According to DFT-PBE, the neutral point defect Va_Bi in Ga2AsBi (space group No. 21) (biaxially strained by -1.5% in the (110) plane (ordered-cell indices), supercell of 32 atoms) has a mean outward displacement of first-shell atoms from the defect site of -0.535 angstrom and a maximum change in position of a host atom of 0.760 angstrom. At the PBE+D3(BJ) level, the neutral point defect Va_Se (site 2 of 3) in Sn4S4Se3Te (space group No. 156) (calculated in a cell of 36 atoms) shows a mean outward displacement of first-shell atoms from the defect site of 0.041 angstrom and a maximum change in position of a host atom of 0.576 angstrom. At the DFT-PBE level, the neutral point defect Va_Ge in MgGeO3 (space group No. 155) (calculated in a cell of 40 atoms) shows a mean outward displacement of first-shell atoms from the defect site of 0.209 angstrom and a maximum change in position of a host atom of 0.245 angstrom. At the DFT-r2SCAN level, the neutral point defect Va_Si (site 2 of 2) in ZrHfSi2O8 (space group No. 119) (calculated in a cell of 36 atoms) shows a mean outward displacement of first-shell atoms from the defect site of 0.057 angstrom and a maximum change in position of a host atom of 0.098 angstrom. According to DFT-PBEsol, a neutral Zr vacancy (next to 8 As and 1 Se) in Zr2As3Se (space group P4mm) (24-atom cell) has a mean outward displacement of first-shell atoms from the defect site of -0.041 angstrom and a maximum change in position of a host atom of 0.076 angstrom. According to DFT-PBEsol, the neutral point defect Al_Ag in AlAgO2 (space group No. 194) (calculated in a cell of 32 atoms) has a mean outward displacement of first-shell atoms from the defect site of -0.095 angstrom and a maximum change in position of a host atom of 0.095 angstrom. At the DFT-r2SCAN level, the neutral point defect Va_Cd in CdPbSeTe (space group No. 160) (calculated in a cell of 28 atoms) shows a mean outward displacement of first-shell atoms from the defect site of 0.127 angstrom and a maximum change in position of a host atom of 0.227 angstrom. According to DFT-r2SCAN, the neutral point defect Va_Mg in CuMgP (space group No. 62) (calculated in a cell of 24 atoms) has a mean outward displacement of first-shell atoms from the defect site of -0.004 angstrom and a maximum change in position of a host atom of 0.109 angstrom. According to DFT-PBEsol, a neutral S vacancy in SnOS (space group P213) (24-atom cell) has a mean outward displacement of first-shell atoms from the defect site of -0.106 angstrom and a maximum change in position of a host atom of 0.284 angstrom. At the DFT-r2SCAN level, a neutral Sn-on-Ca antisite in Ca2SnGe2 (space group P4/mbm) (30-atom cell) shows a mean outward displacement of first-shell atoms from the defect site of 0.011 angstrom and a maximum change in position of a host atom of 0.042 angstrom. At the DFT-r2SCAN level, the neutral point defect Va_As (next to 2 As, 1 Cd and 1 Zn) in CdZn3As8 (space group No. 21) (calculated in a cell of 24 atoms) shows a mean outward displacement of first-shell atoms from the defect site of -0.100 angstrom and a maximum change in position of a host atom of 0.713 angstrom. According to DFT-PBEsol, the neutral point defect In_As in Al2InP2As (space group No. 156) (calculated in a cell of 54 atoms) has a mean outward displacement of first-shell atoms from the defect site of 0.136 angstrom and a maximum change in position of a host atom of 0.159 angstrom. According to DFT-PBE, a neutral P-on-Se antisite in YPbPSe (space group P4/mmm) (32-atom cell) has a mean outward displacement of first-shell atoms from the defect site of -0.113 angstrom and a maximum change in position of a host atom of 0.120 angstrom. According to DFT-PBEsol, the neutral point defect Pb_Ge in PbGeO3 (space group No. 167) (calculated in a cell of 40 atoms) has a mean outward displacement of first-shell atoms from the defect site of 0.141 angstrom and a maximum change in position of a host atom of 0.275 angstrom. At the DFT-r2SCAN level, the neutral point defect Al_In (next to 1 Bi and 3 P) in In2Al2P3Bi (space group No. 6) (calculated in a cell of 32 atoms) shows a mean outward displacement of first-shell atoms from the defect site of -0.146 angstrom and a maximum change in position of a host atom of 0.161 angstrom. According to DFT-r2SCAN, the neutral point defect Va_K in K3CsIBr3 (space group No. 221) (calculated in a cell of 32 atoms) has a mean outward displacement of first-shell atoms from the defect site of 0.182 angstrom and a maximum change in position of a host atom of 0.280 angstrom.